DFT results

## YBi2 [Pnma]
r2SCAN+rVV10 results
Y-site V_zz: 1.68 ×10²¹ V/m²
asymmetry parameter of the electric field gradient at Y: 0.28

## Cs2LiHfSb2 [Ibam]
r2SCAN+rVV10 results
Cs-site V_zz: -1.24 ×10²¹ V/m²
asymmetry parameter of the electric field gradient at Cs: 0.03
magnitude of e²qQ/h at the Cs site: 0.103 MHz
highest NQR transition frequency for Cs: 0.022 MHz
Li-site V_zz: -0.084 ×10²¹ V/m²
asymmetry parameter of the electric field gradient at Li: 0.83

## C15 CaPt2 [Fd-3m]
r2SCAN results
Ca-site V_zz: 0.00 ×10²¹ V/m²

## Ra3CdSi2O8 [P-3m1]
r2SCAN results
Cd-site V_zz: -2.03 ×10²¹ V/m²
asymmetry parameter of the electric field gradient at Cd: 0.00
Si-site V_zz: -2.48 ×10²¹ V/m²
asymmetry parameter of the electric field gradient at Si: 0.00

## Cs2RbMg2Br7 [I4/mmm]
r2SCAN+rVV10 results
Cs-site V_zz: -0.53 ×10²¹ V/m²
asymmetry parameter of the electric field gradient at Cs: 0.00
magnitude of e²qQ/h at the Cs site: 0.044 MHz
highest NQR transition frequency for Cs: 0.009 MHz
Rb-site V_zz: 0.30 ×10²¹ V/m²
asymmetry parameter of the electric field gradient at Rb: 0.00

## K2NaCdCl5 [Cmc21]
r2SCAN+rVV10 results
Na-site V_zz: -1.24 ×10²¹ V/m²
asymmetry parameter of the electric field gradient at Na: 0.66
magnitude of e²qQ/h at the Na site: 3.12 MHz
highest NQR transition frequency for Na: 1.67 MHz
Cd-site V_zz: -5.22 ×10²¹ V/m²
asymmetry parameter of the electric field gradient at Cd: 0.85

## Ba7SeS5 [Cmcm]
r2SCAN+rVV10 results
Se-site V_zz: 4.65 ×10²¹ V/m²
asymmetry parameter of the electric field gradient at Se: 0.42

## RbK2TlCl4 [P2/m]
r2SCAN+rVV10 results
Rb-site V_zz: -0.94 ×10²¹ V/m²
asymmetry parameter of the electric field gradient at Rb: 0.48
magnitude of e²qQ/h at the Rb site: 3.03 MHz
highest NQR transition frequency for Rb: 1.57 MHz
Tl-site V_zz: -1.71 ×10²¹ V/m²
asymmetry parameter of the electric field gradient at Tl: 0.01

## Ba2LaCu2TaO8 [P4/mmm]
r2SCAN results
Ta-site V_zz: -17.7 ×10²¹ V/m²
asymmetry parameter of the electric field gradient at Ta: 0.00
magnitude of e²qQ/h at the Ta site: 1357 MHz
highest NQR transition frequency for Ta: 291 MHz

## Sc2MoGe2 [P4/mbm]
r2SCAN results
Sc-site V_zz: -1.16 ×10²¹ V/m²
asymmetry parameter of the electric field gradient at Sc: 0.11
magnitude of e²qQ/h at the Sc site: 6.17 MHz
highest NQR transition frequency for Sc: 1.32 MHz
Mo-site V_zz: 10.3 ×10²¹ V/m²
asymmetry parameter of the electric field gradient at Mo: 0.00

## La2CdO2S2 [P42/nmc]
r2SCAN results
O-site V_zz: 0.83 ×10²¹ V/m²
asymmetry parameter of the electric field gradient at O: 0.17
magnitude of e²qQ/h at the O site: 0.511 MHz
highest NQR transition frequency for O: 0.152 MHz
S-site V_zz: -7.10 ×10²¹ V/m²
asymmetry parameter of the electric field gradient at S: 0.65

## Na2MgHfO4 [P2/m]
r2SCAN results
Mg-site V_zz: 0.97 ×10²¹ V/m²
asymmetry parameter of the electric field gradient at Mg: 0.55
magnitude of e²qQ/h at the Mg site: 4.65 MHz
highest NQR transition frequency for Mg: 1.32 MHz
Hf-site V_zz: -21.9 ×10²¹ V/m²
asymmetry parameter of the electric field gradient at Hf: 0.97